Simulation summary

Calculations on U2ReIr (space group Pmm2) with DFT-r2SCAN yield a mass density of 19.36 g/cm3, a crystal binding energy relative to isolated atoms of 6.63 eV atom⁻¹ and a density of states at the Fermi level of 0.758 per eV per atom.
Calculations on RbBrF4 (space group I4/mcm) with r²SCAN+rVV10 yield a mass density of 3.53 g/cm3, an energy above the convex hull of competing phases of -61 meV atom⁻¹ and a crystal binding energy relative to isolated atoms of 2.75 eV atom⁻¹.
With an optimally tuned hybrid, we obtain for AlBO3 (space group Pbca) a calculated E_gap of 10.7 eV.
Calculations on CsYMo2O8 (space group P-3m1) with DFT-r2SCAN yield a calculated E_gap of 4.5 eV.
With r²SCAN+rVV10, we obtain for KBiPd2O4 (space group P4/mmm) an incompressibility of 96 GPa.
Calculations on Ba2OTe (space group P4/nmm) with DD-r²SCANH with spin-orbit coupling yield an E_g^dir − E_g (DD-r2SCANH) of 0.00 eV.
Calculations on V3AuN (space group Pm-3m) with DFT-r2SCAN yield a mass density of 9.48 g/cm3, an energy above the convex hull of competing phases of -13 meV atom⁻¹, a crystal binding energy relative to isolated atoms of 5.17 eV atom⁻¹ and a density of states at the Fermi level of 0.72 per eV per atom.
Calculations on IO2 (space group P2_1/c) with diffusion Monte Carlo on cohesion (with LDA's fixed nodes) yield an atomisation energy per atom calculated with diffusion QMC of 2.23 eV atom⁻¹.
Calculations on CsBeSbSe3 (space group Cmc2_1) with r²SCAN+rVV10 yield an average volume per atom of 29 Å³/atom.
Calculations on rock-salt CsF with DD-r²SCANH with spin-orbit coupling yield an E_g^dir − E_g (DD-r2SCANH) of 0.14 eV.
Calculations on Li2Ca5Ag (space group P4/mmm) with DFT-PBE yield a magnetization M of 0.0 μB per atom.
Calculations on Re2NiAl2 (space group I4/mmm) with DFT-r2SCAN yield a shear modulus G of 130 GPa and an E of 328 GPa.
Calculations on NaInPo2 (space group I-42d) with DFT-PBE yield a mass density of 5.34 g/cm3 and a crystal binding energy relative to isolated atoms of 2.46 eV atom⁻¹.
Calculations on Li2EuPb (space group Fm-3m) with r²SCAN+rVV10 yield an incompressibility of 34 GPa.
With PBEsol+DMFT at 600 K, we obtain for AlCr(BO3)2 (space group R-3) (double counting: following, kelvin: 600) a minimum of the magnetic-ion character at the VBM and at the CBM (DMFT, 0 if gapless or if the gap is set by a wide band) of 79 % and an average long-lived magnetic moment of the Cr atoms from DMFT of 3.0 μB.
With DFT-r2SCAN, we obtain for Na5W14O44 (space group P-1) (remark: the magnetic order is undecided) a magnetization M of 0.0 μB per atom.